DFT results

Formula	Space group	Method	Result
Ca-Ir-Ga-Al compound CaIrGa3Al	No. 51	DFT-r2SCAN	EFG tensor eigenvalue Vzz for Ir 1.93 ×10²¹ V/m²; EFG asymmetry (Ir) 0.78
Pr3IrO7 (praseodymium iridium oxide)	No. 63	DFT-r2SCAN	EFG tensor eigenvalue Vzz for Ir -31.0 ×10²¹ V/m²; EFG asymmetry (Ir) 0.91; magnitude of e²qQ/h at the Ir site 611 MHz; highest zero-field quadrupole resonance frequency of the Ir nuclei 345 MHz
Rb-Au-Bi compound Rb2AuBi	No. 63	r²SCAN+rVV10	EFG tensor eigenvalue Vzz for Au -44.5 ×10²¹ V/m²; EFG asymmetry (Au) 0.11
BaCa2Pt7B2	R-3m	DFT-r2SCAN	EFG tensor eigenvalue Vzz for B -0.08 ×10²¹ V/m²
Ba-Pt-Al compound Ba2Pt2Al	No. 15	DFT-r2SCAN	EFG tensor eigenvalue Vzz for Pt 30.4 ×10²¹ V/m²; EFG asymmetry (Pt) 0.44
Mn2Fe2NiIrGa2	No. 115	DFT-r2SCAN	EFG tensor eigenvalue Vzz for Ir -4.72 ×10²¹ V/m²; EFG asymmetry (Ir) 0.12; magnitude of e²qQ/h at the Ir site 93.1 MHz; highest zero-field quadrupole resonance frequency of the Ir nuclei 46.7 MHz
SrHgZnF6 (strontium mercury zinc fluoride)	No. 163	DFT-r2SCAN	EFG tensor eigenvalue Vzz for Hg 11.9 ×10²¹ V/m²; EFG asymmetry (Hg) 0.00
LaPd2PtGe (lanthanum palladium platinum germanide)	No. 107	DFT-r2SCAN	EFG tensor eigenvalue Vzz for Pt -25.5 ×10²¹ V/m²; EFG asymmetry (Pt) 0.00
LaMgIrGe2 (lanthanum magnesium iridium germanide)	No. 119	DFT-r2SCAN	EFG tensor eigenvalue Vzz for Ir -2.15 ×10²¹ V/m²; EFG asymmetry (Ir) 0.00; magnitude of e²qQ/h at the Ir site 42.4 MHz; highest zero-field quadrupole resonance frequency of the Ir nuclei 21.2 MHz
CuAu2F12 (copper gold fluoride)	No. 15	r²SCAN+U	EFG tensor eigenvalue Vzz for Au -10.0 ×10²¹ V/m²; EFG asymmetry (Au) 0.44
Li2Tl2IrO6 (lithium thallium iridium oxide)	No. 12	DFT-r2SCAN	EFG tensor eigenvalue Vzz for Ir 11.2 ×10²¹ V/m²; EFG asymmetry (Ir) 0.50; magnitude of e²qQ/h at the Ir site 221 MHz; highest zero-field quadrupole resonance frequency of the Ir nuclei 115 MHz
Mg8Ir2Ga	C2/m	DFT-r2SCAN	EFG tensor eigenvalue Vzz for Ir -7.12 ×10²¹ V/m²; EFG asymmetry (Ir) 0.08; magnitude of e²qQ/h at the Ir site 140 MHz; highest zero-field quadrupole resonance frequency of the Ir nuclei 70.3 MHz
La-Ir-Pd-Ga compound La2IrPd3Ga4	No. 115	DFT-r2SCAN	EFG tensor eigenvalue Vzz for Ir 5.17 ×10²¹ V/m²; EFG asymmetry (Ir) 0.00
V2RhAu	P4/mmm	DFT-r2SCAN	EFG tensor eigenvalue Vzz for Rh 0.41 ×10²¹ V/m²
La4Ir6O19 (lanthanum iridium oxide)	No. 197	DFT-r2SCAN	EFG tensor eigenvalue Vzz for Ir 27.0 ×10²¹ V/m²; EFG asymmetry (Ir) 0.22
Ba-Rh-In compound Ba6RhIn	No. 12	r²SCAN+rVV10	EFG tensor eigenvalue Vzz for Rh -2.10 ×10²¹ V/m²; EFG asymmetry (Rh) 0.65; EFG tensor eigenvalue Vzz for In -13.9 ×10²¹ V/m²; EFG asymmetry (In) 0.48; magnitude of e²qQ/h at the In site 259 MHz; highest zero-field quadrupole resonance frequency of the In nuclei 42.3 MHz